First-principles data

Calculations on neutral interstitial oxygen (Oᵢ) in Li₂CrCl₄ (space group C2/c, monoclinic) (cell size N_atoms = 28) with HSE06 (remark: not the ground state) yield a calculated gap between filled and empty levels of 2.104 eV, a net spin moment of the cell of 14 μB and a largest spin moment on one atom of 3.607 μB.
With SCAN+rVV10, we obtain for Mn substituting for W in hexagonal WO3 (space group P6/mmm) (11.1% Mn) a net spin moment of the cell of 5 μB and a largest spin moment on one atom of 2.537 μB.
Calculations on a substitutional bromine impurity at the tellurium site (Br_Te) in Ca₃NTe (space group R-3m, rhombohedral) (1 out of 7) with PBEsol yield a substitution energy of 1.00 eV.
Calculations on YRu₂GeC (space group Cmcm, orthorhombic) with AM05 yield a density of states within about 0.4 eV of the Fermi level of 0.625 states/eV per atom.
Calculations on CaRuNiGa₂(100) surface (space group I-4m2, tetragonal) (6.2 Å thick layer) with r2SCAN yield a work function of 3.99 eV.
Calculations on a substitutional fluorine impurity at the oxygen site (F_O) in BNbO₄ (space group F-43m, cubic) (1 out of 16) with r2SCAN yield a lattice constant a of 7.544 Å, a mean distance from the doped site to its nearest neighbour of 1.865 Å and a change in volume per atom of -2.088 %.
Calculations on a neutral Si-on-Pt antisite in Zr2PtNi3Si4 (space group P-4m2) (40-atom cell, from the pure elements) with MACE-MPA-0 (machine-learned potential) yield a formation energy of 1.77 eV.
Calculations on a substitutional vanadium impurity at the molybdenum site in MoN₂ (space group P-6m2, hexagonal) (1 out of 12) with LDA yield a calculated widest gap near the Fermi level of 0.903 eV and a calculated gap between filled and empty levels of 0.000 eV.
Calculations on Pd₄Ag₅ (space group I4/mmm, tetragonal) with HSE06 (remark: doubtful) yield a density of states within about 0.4 eV of the Fermi level of 0.274 states/eV per atom.
With r2SCAN, we obtain for FeF2 (space group Pbcn) (remark: not the ground state) a largest spin moment on one atom of 3.626 μB. In the lab, FeF2 (P42/mnm) shows an ordered moment of 4 μB (for Fe, 23 K).
With SevenNet-0 (machine-learned potential), we obtain for MgZn₅Se₆ (space group P-62m, hexagonal) (remark: doubtful: it relaxed to a cell whose proportions differ from the given one's by over 8%) a volume of 23.1 Å³ per atom.
Calculations on InSn₃(0001) surface (space group P6₃/mmc, hexagonal) (8.2 Å thick layer) with optPBE-vdW (remark: doubtful: it includes the strain energy of another functional's geometry) yield a surface energy of 0.46 J/m².
Calculations on a neutral tellurium vacancy (V_Te) in CuGa₂Te₄ (space group P-42m, tetragonal) (cell size N_atoms = 28) with r2SCAN+SOC yield a density of states within about 0.4 eV of the Fermi level of 0.353 states/eV per atom.
Calculations on Sr₂MgSb₂ (space group Cmc2₁, orthorhombic) with r2SCAN yield a hole mass (harmonic mean over directions) of 0.344 m_e.
With rVV10, we obtain for a sheet of AgCrP₂S₆ (space group P2/c, monoclinic) (1L) (remark: not the ground state) a largest spin moment on one atom of 2.765 μB.
With HSE06, we obtain for β-MoGe₂ a density of states within about 0.2 eV of the Fermi level of 0.072 states/eV per atom.
Calculations on In₂BiTe(001) surface (space group Cmcm, orthorhombic) (15.3 Å thick layer) with LDA yield a density of states within about 0.2 eV of the Fermi level of 0.312 states/eV per atom.
With TASK, we obtain for a neutral H interstitial in MoZnInF6 (space group P312) (27-atom cell) a net spin moment of the cell of 8 μB and a largest spin moment on one atom of 2.708 μB.
Calculations on a substitutional aluminum impurity at the cadmium site (Al_Cd) (3-fold site) in NaCd₄As₃ (space group R-3m, rhombohedral) (1 out of 16) with HSE06 (remark: doubtful: it includes the strain energy of another functional's geometry) yield a substitution energy of 0.16 eV.
Calculations on a substitutional bromine impurity at the chlorine site (Br_Cl) in a sheet of CdClI (1 out of 12) with HSE06 yield a lattice constant a of 4.145 Å, a lattice constant b of 6.992 Å, a height between the outermost atoms of 3.585 Å, a mean distance from the doped site to its 3 nearest neighbours of 2.808 Å and a change in area per atom of 0.328 %.
With HSE06, we obtain for Y₆Au₅Sn (space group Cmmm, orthorhombic) (remark: doubtful: it includes the strain energy of another functional's geometry) a formation energy of -0.88 eV per atom.
Calculations on Cr3W4CN6 (space group P3m1) with PBEsol+DMFT yield a largest lasting moment of a d shell in the paramagnet of 1.639 μB and a largest instantaneous moment of a d shell of 2.503 μB.
With r2SCAN, we obtain for Pd₅AgZn₄(101) surface (space group P4/mmm, tetragonal) (11.4 Å thick layer) a mean distance to the nearest neighbour of 2.586 Å, a distance between the film's outermost nuclei of 10.70 Å and a shortest distance between two atoms of 2.502 Å.
Calculations on a substitutional aluminum impurity at the tin site (Al_Sn) (site 1 of 3) in Sn₃PtS₅Te₃ (space group Cm, monoclinic) (1 out of 6) with optB88-vdW (remark: doubtful: it includes the strain energy of another functional's geometry) yield a substitution energy of -1.37 eV.